Computed values

Task: estimate the LAK on r2SCAN geometries result for an O atom (bonded to 2 In, 1 Ga and 1 Zn; 3.35 Å from the defect) at an O vacancy holding one H (charge -1; as H on metal; the missing O was bonded to 3 In and 1 Zn; nearest metals In at 1.6 Å, In at 2.0 Å, Zn at 2.1 Å, In at 2.7 Å and In at 3.4 Å) in amorphous phase of In-Ga-Zn-O with 5:1:3 cation stoichiometry (remark: such values missed their lab check; a learned potential made the glass; it may ionize in a larger cell; metals trap two of the electrons, and in HSE06 such forms are almost never as stable as charge +1).
Answer: quadrupole coupling C_Q of ¹⁷O -2.90 MHz

Q: What does r2SCAN give for the V_O–La_Al center in α-aluminum(III) oxide (R-3c, no. 167) (net magnetization 1 μB (q = +3), 0 μB (q = +2)) (remark: one charge would lose its carrier to a band; such barriers missed their lab check, and real ones can be far lower)?
A: The classical capture barrier from the configuration-coordinate curves (hole capture at charge +2) is 0.51 eV.

Task: estimate the r2SCAN molecular dynamics result for one impact of a neutral 50 eV Ar atom on uncovered MgO(100) substrate (incident along the normal, on a line that passes 1.09 Å from O at the top and 1.11 Å from Mg at the top, slab at 0 K) (remark: not checked against measurements; the total energy wasn't well conserved; one trajectory, not a mean).
Answer: kinetic energy of the reflected Ar 7.72 eV and share of its energy that the reflected Ar keeps 15.4 %

Task: estimate the r2SCAN+rVV10 result for a free-standing (110) film of 4 cation layers cut from α-PbO2-type (Pbcn) GeO2 (indexed on a 4.3 × 5.3 × 4.8 Å cell, with 2 H2O taken up on each face per 33 Å² cell) (remark: not checked against measurements).
Answer: mean bond length in cation layer 1 (counted from the surface, mean of both faces) 1.889 Å and mean bond length in cation layer 2 (counted from the surface, mean of both faces) 1.890 Å

Q: What does r2SCAN+rVV10 give for Mg/Nb co-substituted Pca2₁ HfO2 (Mg on 3.12% of cation sites, Nb on 6.25% of cation sites) (0 GPa, one Hf29Nb2MgO64 quasirandom supercell, spatially uniform +P to −P switching, tetragonal pathway)?
A: The volume per cation site (at the transition state) is 33.13 Å³ and the computed band gap (at the transition state) is 3.8 eV.

Q: What does r2SCAN give for a Zn atom (bonded to 4 O; to 5 O without the defect; 2.99 Å from the defect) at an O vacancy holding one H (charge +1; as H on metal; the missing O was bonded to 2 In and 2 Zn; nearest metals Zn at 2.0 Å, In at 2.3 Å, In at 2.3 Å, Zn at 3.0 Å and Zn at 3.1 Å) in amorphous phase of In-Ga-Zn-O with 2:1:3 cation stoichiometry (remark: not checked against measurements; a learned potential made the glass; without the cell's charged background, about 0.2 eV higher per unit of positive charge; with the core hole its sign may differ)?
A: The initial-state Zn 1s binding-energy shift (relative to its element's mean in the defect-free film) is 0.46 eV and the initial-state Zn 1s binding-energy shift (relative to the same atom without the defect) is 0.45 eV.

Task: estimate the DD-PBE0 on r2SCAN geometries result for an Ti atom dissolved interstitially in amorphous La2O3 (q = +4, midgap Fermi level, mean over the most stable site in each supercell) (remark: not checked against measurements; a learned potential made the glass; the glass settled further in some cells; this method may prefer other sites).
Answer: solution energy (against a free Ti atom) -10.59 eV

Q: What does RPBE give for an Os monomer on Mo(110) (remark: the same calculation in r2SCAN+rVV10 missed its lab check on metal adatoms)?
A: The adsorption energy from the free atom (negative if bound) is -6.781 eV.